Simulation summary

According to PBEsol ΔSCF on r2SCAN+rVV10 geometries, a C atom (bonded to H and 2 C, and to Si of the surface) of intact adsorbed CoCp(CO)2 on unpassivated silicon (100) in the p(2×2) tilted-dimer structure (areal coverage of 0.85 per square nanometer) (remark: its lab check passed, but had no case like this; partly dissociated, with a bond stretched by over 18%) has a core-level C 1s binding energy (from the vacuum level of the adsorbate-free surface, calibrated to one measured line) of 289.61 eV. According to PBEsol ΔSCF on r2SCAN+rVV10 geometries, a C atom (in C12H31N4W; bonded to N and 3 C; one of 2 alike) of reacted W(NtBu)2(NMe2)2 (turned into C12H31N4W (with H from the slab, on O)) on α-quartz SiO2(0001) with 9.7 geminal silanols per nm² (coverage 0.70 per nm²) (remark: its lab check passed, but had no case like this; other products may be lower) has a core-level C 1s binding energy (from the vacuum level of the adsorbate-free surface, calibrated to one measured line) of 291.34 eV. According to RPBE ΔSCF on r2SCAN+rVV10 geometries, a C atom (bonded to 2 H, C and I) of intact adsorbed EtI on Mo(110) surface with a 1/2 ML (2×1) oxygen overlayer in threefold sites (areal coverage of 0.89 per square nanometer) (remark: its lab check passed, but had no case like this) has a core-level C 1s binding energy (from the Fermi level, calibrated to one measured line) of 284.59 eV. According to PBEsol ΔSCF on r2SCAN+rVV10 geometries, a C atom (in C7H9; bonded to H and 2 C, and to Ru of the surface; C-C 1.46 Å, C-surface Ru 2.15 Å) of the adsorbed product of the step Ru(EtCp)2 → Ru(EtCp)* + EtCp* on Ru(0001), with a quarter layer of O in hcp hollows (2×2) (coverage 0.99 per nm²) (remark: its lab check passed, but had no case like this; the product may have lower forms) has a core-level C 1s binding energy (from the Fermi level, calibrated to one measured line) of 283.81 eV. At the HSE06 ΔSCF on r2SCAN+rVV10 geometries level, a C atom (bonded to 3 H and Si; one of 3 alike) of intact adsorbed SiMe3(OEt) on a-Al$_{2}$O$_{3}$ (7.2 OH/nm²) (areal coverage of 0.90 per square nanometer) (remark: its lab check passed, but had no case like this; one small patch, and a learned potential made the glass; the surface is metastable, as it has a lower form) shows a core-level C 1s binding energy (from the vacuum level of the adsorbate-free surface, calibrated to one measured line) of 289.85 eV. At the HSE06 ΔSCF on r2SCAN+rVV10 geometries level, a C atom (in C2H3O2; bonded to 2 O and C) of reacted acetic acid (split into C2H3O2 (on Hf) and H (on O)) on hydroxylated m-HfO$_{2}$(001) at a bridging OH coverage of 7.6 nm⁻² (areal coverage of 0.95 per square nanometer) (remark: its lab check passed, but had no case like this; other products may be lower; less sure, as electrons probably drifted into a level that the hole pulls down) shows a core-level C 1s binding energy (from the vacuum level of the adsorbate-free surface, calibrated to one measured line) of 293.88 eV. According to r2SCAN ΔSCF on r2SCAN+rVV10 geometries, a C atom (in C2H5; bonded to 2 H and C, and to O of the surface) of reacted GaEt3 (split into C2H5Ga (on Ir and O), C2H5 (on O) and C2H5 (on Ir)) on Ir(111) with one fcc-bound O atom per four top-layer Ir atoms (2×2 periodicity) (areal coverage of 0.98 per square nanometer) (remark: its lab check passed, but had no case like this; other products may be lower) has a core-level C 1s binding energy (from the Fermi level, calibrated to one measured line) of 285.37 eV.